compound; symmetry; system; method; remark; result; lab value
Sr-La compound SrLa; #187; -; SevenNet-0 (machine-learned potential); -; ΔH_f 0.14 eV per atom; -
Cs3Mg3BrCl8; Cm; -; SevenNet-0 (machine-learned potential); -; "shear modulus (VRH average) 8.79 GPa; E_Hill 22.86 GPa; maximum phonon frequency at Γ (simulation cell) 296.3 1/cm; enthalpy of mixing ΔH_mix from the R3̄m end members CsMgCl₃ and CsMgBr₃ 0.426 meV per atom; Poisson's ratio (Voigt–Reuss–Hill average) 0.301; polycrystalline longitudinal sound velocity 3.127 km s⁻¹"; -
ordered Cs₀.₅K₀.₅HF₂; #97; -; SevenNet-0 (machine-learned potential); -; ΔH_f -2.26 eV per atom; -
WSSe; #160; 2D sheet, 1 layer; PBE+D3(BJ); doubtful; electron affinity (EA) 3.24 eV; -
SrRbCO₃F; #187; (112̄0) surface, 10.5 Å film; HSE06 hybrid DFT; -; calculated E_g 5.12 eV; -
Zr4Al3; Cmmm; -; GGA-PBE; -; "unit-cell edge length a 5.447 Å; lattice parameter b 9.435 Å; length of lattice vector c 5.397 Å"; -
ZrGe; Fm-3m; (001) surface, 21.6 Å film; DFT-LDA; -; electronic density of states near the Fermi level (within about 0.2 eV) 0.208 states/eV per atom; -
scandium gallium aluminum nitride (Sc₂GaAl₃N₆); #12; -; r2SCAN meta-GGA; doubtful: it includes the strain energy of another functional's geometry; ΔH_f -1.37 eV per atom; -
calcium fluoride (CaF₂); -; (010)-oriented film, about 7 Å thick, with H for the outermost F; GGA-PBEsol; -; electron affinity (EA) 1.08 eV; -
BiAsN₂F₂; #15; 2D sheet, 1 layer; HSE06@PBE; -; calculated minimum vertical band gap 3.322 eV; -
ordered TiGe₀.₅Si₁.₅; #5; (100) surface, 4.2 Å film; GGA-PBE; -; electronic density of states near the Fermi level (within about 0.2 eV) 0.644 states/eV per atom; -
zinc-blende AlN; -; -; r2SCAN meta-GGA; -; "calculated max. energy gap near E_F 3.982 eV; calculated occupied-unoccupied gap 3.982 eV"; band gap 5.34 eV (zinc blende, indirect)
ordered In₀.₄Ga₀.₄Al₀.₂P; #160; -; DFT-LDA; -; "calculated max. energy gap near E_F 0.643 eV; calculated occupied-unoccupied gap 0.643 eV"; -
rutile SnO₂; #136; Sn-site Fe, 1 in 8; GGA-PBE; -; "unit-cell edge length a 4.781 Å; length of lattice vector c 3.194 Å; mean dopant–neighbour distance over the 6 closest atoms 1.949 Å; volume change per atom -2.923 %"; -
ordered CdTe₀.₅Se₀.₅; #115; -; GGA-PBE; -; θ_D from elastic constants 169.2 K; -
rock-salt CsCl; Fm-3m; (001) surface, 6.9 Å film; HSE06@PBE; -; calculated minimum vertical band gap 5.899 eV; bulk CsCl (CsCl type, Pm-3m): band gap 8.3 eV (mostly low-temperature values)
Sn2SiGeO8; Immm; neutral Ge-on-Sn antisite, 24-atom cell, from the pure elements; MACE-MPA-0 (machine-learned potential); -; formation enthalpy 0.20 eV; -
ordered In₀.₂₅Ga₀.₅Al₀.₂₅P; #115; neutral Ga-on-In antisite defect, 32-atom cell; r2SCAN meta-GGA; -; "calculated max. energy gap near E_F 1.798 eV; calculated occupied-unoccupied gap 1.798 eV"; -
Sb₂SeTe₂; #160; neutral Te self-interstitial, 35-atom cell, from the pure elements; revPBE; doubtful: it includes the strain energy of another functional's geometry; formation enthalpy 3.30 eV; -
potassium lanthanum titanium oxide (KLaTi₂O₆); #123; Ti-site Sb, 25% Sb; GGA-PBE; doubtful: the moment doesn't fit the electron count, so bands are partly filled on this k-mesh; "calculated max. energy gap near E_F 2.308 eV; calculated occupied-unoccupied gap 0.000 eV"; -
InOBr; #59; 2D sheet, 2 layers; PBE+D3(BJ); doubtful; orientationally averaged effective hole mass (harmonic average) 1.333 m_0; -
palladium platinum sulfide (PdPtS₂); #10; (100) surface, 15.3 Å film; GGA-PBE; -; surface energy per unit area 0.56 J m⁻²; -
zinc-blende GaAs; #216; -; GGA-PBEsol; -; "polycrystalline longitudinal sound velocity 4.888 km s⁻¹; speed of sound (shear waves, polycrystal) 2.847 km s⁻¹; θ_D from elastic constants 332.2 K"; longitudinal speed of sound 5150 m/s, transverse speed of sound 3.35 km/s (single crystal, 300 K, piezoelectrically active shear mode), Debye temperature 344 K (0 K)
Ge3Si2C; Cm; -; GGA-PBEsol; -; "unit-cell edge length a 10.39 Å; lattice parameter b 3.626 Å; length of lattice vector c 12.09 Å"; -